According to r²SCAN, hexagonal YFeCo3B (P6/mmm) (remark: In frozen waves, with the same functional and other k-points, the mode nearest to the one at 56 cm⁻¹ lies at 68, so that frequency is doubtful) has a per cent change in a-axis length for a unit-cell volume change of 1 per cent of 0.37 and a relative change in cell parameter c (%) for a relative volume change of 1% of 0.26.

At the r²SCAN+SOC level, tetragonal Ag2BeGeSe4 (I-4) (remark: The undoped crystal's own electrons and holes change the coefficient by 10 μV/K or more up to 10¹⁸ per cm³ at 900 K, and the second set's often at heavier doping and lower temperature too. Those values hang on the gap, and on giving electrons and holes the same relaxation time. r2SCAN usually makes a gap too narrow. HSE06 gives these bands a gap of 1.63 eV) shows an intrinsic carrier conc. (T = 600 K) of 6.4e+14 per cm³ and an intrinsic carrier conc. (T = 900 K) of 6.3e+16 per cm³.

At the r²SCAN+rVV10 and r²SCAN level, tetragonal digallium tritelluride (Ga2Te3) (I4_1md) shows a maximum thickness-shear-mode (TSM) coupling coefficient k² of 0.4 %, a highest transverse thin-film piezoelectric coefficient e_31,f of 0.09 C/m2 and a maximum energy harvesting figure of merit of 0.1 GPa.

At the r²SCAN+U level, trigonal ScCrTeO6 (P-31c) (for T = 300 K) shows an a-axis lattice thermal conductivity of 16 W/m-K, a lattice thermal conductivity along the b axis of 16 W/m-K and a lattice thermal conductivity along the c axis of 11 W/m-K.

According to HSE06+SOC, conduction electrons in orthorhombic C4H7InO5 (Cmcm) has a thermopower S with 1e+18 carriers/cm³ at 900 K of -612 μV/K, a thermopower S with 1e+19 carriers/cm³ at 900 K of -414 μV/K, a thermopower S with 1e+20 carriers/cm³ at 900 K of -223 μV/K and a thermopower S with 1e+21 carriers/cm³ at 900 K of -71 μV/K.

According to r²SCAN+SOC, Ca4P2Se (Fd-3m) has an intrinsic carrier conc. (T = 900 K) of 1.3e+16 per cm³.

According to r²SCAN+rVV10, tetragonal MgGa2Te4 (I-4) (for T = 300 K) has a 3rd-order/2nd-order force ratio in percent for thermal displacements with classical statistics of 19, a percentage share of four-phonon interactions in the scattering of heat-conducting phonons of 8 and a coherence contribution to lattice thermal conductivity in percent of 1.

According to r²SCAN+rVV10 and r²SCAN, hexagonal zinc telluride (P6_3mc) has a maximum thickness-shear-mode (TSM) coupling coefficient k² of 0.0 %, a highest transverse thin-film piezoelectric coefficient e_31,f of 0.02 C/m2 and a maximum energy harvesting figure of merit of 0 GPa.

At the r²SCAN+SOC level, conduction electrons in monoclinic MgAl2Te2Se2 (C2) shows a thermopower S with 1e+18 carriers/cm³ at 900 K of -527 μV/K, a thermopower S with 1e+19 carriers/cm³ at 900 K of -332 μV/K and a thermopower S with 1e+20 carriers/cm³ at 900 K of -170 μV/K.

At the r²SCAN level, tetragonal Sr2PtN2 (I4/mmm) shows a Sr-projected mean phonon frequency of 131 cm^-1, a Pt-projected mean phonon frequency of 110 cm^-1 and a N-projected mean phonon frequency of 411 cm^-1.

At the HSE level, the O 1s level in hexagonal Ba5Ru2O10 (P6_3/mmc) shows a core-level binding energy referenced to the VBM of 526.82 eV.

At the HSE06+SOC level, p-type conduction in orthorhombic Ba3P4 (Fdd2) shows a thermopower S with 1e+18 carriers/cm³ at 300 K of 480 μV/K, a thermopower S with 1e+19 carriers/cm³ at 300 K of 286 μV/K, a thermopower S with 1e+20 carriers/cm³ at 300 K of 133 μV/K and a thermopower S with 1e+21 carriers/cm³ at 300 K of 76 μV/K.

According to r²SCAN+U, NaFe(SO4)F (C2/c) has a formation energy relative to the convex hull of 0.0 meV per atom and a D_calc of 3.36 g/cm³.

At the HSE06+SOC level, conduction electrons in monoclinic bismuth(III) phosphate (BiPO4) (P2_1/m) shows a thermopower S with 1e+18 carriers/cm³ at 300 K of -653 μV/K, a thermopower S with 1e+19 carriers/cm³ at 300 K of -456 μV/K, a thermopower S with 1e+20 carriers/cm³ at 300 K of -270 μV/K and a thermopower S with 1e+21 carriers/cm³ at 300 K of -118 μV/K.

According to r²SCAN+rVV10, monoclinic titanium tetrafluoride (TiF4) (C2/c) (for T = 300 K) has a lattice thermal conductivity of 1.5 W/m-K, a lattice thermal conductivity κ_pure of isotopically pure material of 1.5 W/m-K, a lattice thermal conductivity at a grain size of 100 nm of 1.4 W/m-K, a lattice thermal diffusivity of 0.60 mm²/s, a constant-volume volumetric heat capacity ρc_v of 2.55 MJ/(m³ K) and a heat-capacity-weighted anharmonic linewidth-to-frequency ratio in percent of 5.3.

At the r²SCAN+U level, monoclinic Ni3PtO2(BO3)2 (C2/m) shows an upper limit of the phonon spectrum of 1524 cm^-1, a highest zone-center longitudinal optical phonon frequency of 1473 cm^-1, a phonon band centre of 491 cm^-1, a Debye temperature from the mean lattice vibrational frequency of 941 K, a maximum phonon gap width Δω_max of 175 cm^-1 and a zero-point vibrational energy (ZPVE) of 91.2 meV per atom.

At the r²SCAN+rVV10 and r²SCAN level, MoTeS (R3m) shows an elastic constant C11 of 177 GPa, an elastic constant C12 of 42.8 GPa, an elastic constant C13 of 15.8 GPa, an elastic constant C33 of 49.8 GPa, an elastic constant C44 of 19.6 GPa and an elastic constant C14 of 4.8 GPa.

At the r²SCAN level, orthorhombic thallium fluoroberyllate (Tl2BeF4) (Pnma) shows an upper limit of the phonon spectrum of 864 cm^-1, a highest zone-center longitudinal optical phonon frequency of 864 cm^-1, a phonon band centre of 252 cm^-1, a Debye temperature from the mean lattice vibrational frequency of 484 K, a maximum phonon gap width Δω_max of 217 cm^-1 and a zero-point vibrational energy (ZPVE) of 46.9 meV per atom.

At the r²SCAN level, hexagonal HfMoP (P-62m) shows an energy below which phonons contribute half of the electrical resistivity at 77 K of 16 meV.

At the HSE06+SOC level, conduction electrons in monoclinic disodium phosphate (Na2HPO4) (P2_1/c) shows a thermopower S with 1e+18 carriers/cm³ at 300 K of -404 μV/K, a thermopower S with 1e+19 carriers/cm³ at 300 K of -214 μV/K and a thermopower S with 1e+20 carriers/cm³ at 300 K of -69 μV/K.

According to r²SCAN, SrAlSiN3 (P21) (at 300 K) has a phonon frequency at which cumulative κ_lat reaches 50% of the total of 65 cm^-1 and a phonon frequency at which cumulative κ_lat reaches 90% of the total of 319 cm^-1.

According to r²SCAN+rVV10, tetragonal Ba4SnP4 (P4_2/nmc) has a Ba-projected mean phonon frequency of 79 cm^-1, a Sn-projected mean phonon frequency of 142 cm^-1 and a P-projected mean phonon frequency of 195 cm^-1.

At the r²SCAN+rVV10 level, hexagonal LaBr3 (P63/m) (at 600 K) shows a lattice thermal conductivity of 0.96 W/m-K, a lattice thermal conductivity κ_pure of isotopically pure material of 0.96 W/m-K, a lattice thermal conductivity at a grain size of 100 nm of 0.87 W/m-K, a lattice thermal diffusivity of 0.72 mm²/s, a constant-volume volumetric heat capacity ρc_v of 1.33 MJ/(m³ K) and a heat-capacity-weighted anharmonic linewidth-to-frequency ratio in percent of 5.0.

According to r²SCAN+SOC, p-type conduction in orthorhombic lutetium orthovanadate (LuVO4) (Cmcm) has a max. power factor/τ (T = 300 K) of 27 ×10¹⁰ W/(m K² s), a max. power factor/τ (T = 600 K) of 38 ×10¹⁰ W/(m K² s) and a max. power factor/τ (T = 900 K) of 37 ×10¹⁰ W/(m K² s).